DFT results

At the HSE06 on r2SCAN geometries level, a Zn atom (bonded to 3 O at 1.87 to 1.96 Å) in low-density amorphous InGaZnO4 (5.24 g/cm³) (defect-free, quenched sample 3) (remark: such values missed their lab check; a learned potential made the glass) shows a QCC C_Q for Zn-67 of 46.9 MHz.